Computed values

- GaN, under +1.8% shear between [0001] and [112̄0]: HSE06@PBE computed band gap 2.88 eV; vs measured: unstrained GaN (hexagonal, P63mc): band gap = 3.44 eV (298 K)
- SnGe₃TeSe₃ [Pm], ε_biax = +2.4% in the (001) plane: rVV10 lattice constant a 4.671 Å, lattice constant b 4.203 Å, lattice constant c 11.50 Å, density 5.156 g/cm³, mean distance to the nearest neighbour 2.671 Å, shortest distance from Te to its first shell of neighbours 2.829 Å
- IrCo [R3̄m], +1.2% strain applied along the [0001] axis: GGA-PBEsol lattice constant a 2.628 Å, lattice constant c 12.61 Å, density 16.60 g/cm³, mean distance to the nearest neighbour 2.592 Å, shortest distance from Ir to its first shell of neighbours 2.592 Å, longest distance from Ir to its first shell of neighbours 2.628 Å
- SnSb₂Se₂Te₂ [R3m]: rev-vdW-DF2 energy of formation -0.24 eV/atom
- VSnO₄ [Cmmm]: GGA-PBEsol lattice constant a 6.498 Å, lattice constant b 6.530 Å, lattice constant c 3.100 Å, density 5.899 g/cm³, mean distance to the nearest neighbour 1.942 Å
- AlNbO₄ [P2₁/c], under 6 GPa: GGA-PBEsol lattice constant a 4.778 Å, lattice constant b 4.829 Å, lattice constant c 4.787 Å, density 5.532 g/cm³, mean distance to the nearest neighbour 1.899 Å, shortest distance from O to its first shell of neighbours 1.852 Å
- half-Heusler TiCoSb [F-43m], +1.2% uniaxial strain along [110]: DFT-LDA energy relative to the unstrained cell 1.526 meV/atom, uniaxial stress, positive in tension 2.431 GPa
- cinnabar-type HgSe, ε_biax = +4.5% in the (101̄0) plane: GW (G0W0@PBE) computed smallest direct gap 1.264 eV; vs measured: unstrained HgSe (F-43m): band gap = 0.0 eV (zero-gap material)
- Pd₃PtNi₈ [C2/m]: MACE-MPA-0 (machine-learned potential) lowest optical phonon at the zone centre (negative if imaginary) 75.74 cm⁻¹
- MgCuNF [P3m1]: SevenNet-0 (machine-learned potential) energy of formation -0.78 eV/atom
- Au₃Cu [Pm3̄m], +1% strain applied along the [001] axis: DFT-LDA mean Fermi velocity 8.215 10⁵ m/s, energy relative to the unstrained cell 0.322 meV/atom, uniaxial stress, positive in tension 0.715 GPa
- Ba₃CaMg₂B₃O₉F₃ [R3]: SevenNet-0 (machine-learned potential) lowest optical phonon at the zone centre (negative if imaginary) 45.41 cm⁻¹